DFT results

The band of the O-H stretch of weakly hydrogen-bonded OH bonded to Si (2 modes per cell) at the reacting site before the step O-Ru(C5H5)* + HCOOH → O-Ru(O2CH)* + CpH (earlier: RuCp2 binds at O-H and loses Cp as CpH) on α-cristobalite SiO2(101) surface with 4.9 single silanol groups per nm² (simulation cell of 1.6 nm²) was studied in GGA-PBEsol (remark: not checked against measurements), where its integrated IR absorption intensity per cell, polarised along the surface normal equals 12 km/mol. Within GGA-PBEsol, the band of the Hf-O stretch of OH bonded to Hf (one mode per cell) at the reacting site before the step O-H* + TiCl4 → O-TiCl3* + HCl on hydroxylated monoclinic HfO2(-111), with 2.3 terminal OH and 2.3 bridging OH per nm² (1.3 nm² cell) (remark: not checked against measurements; less sure, as it couples to atoms that were held) is found to have an integrated IR absorption intensity per cell, polarised along the surface normal of 23 km/mol.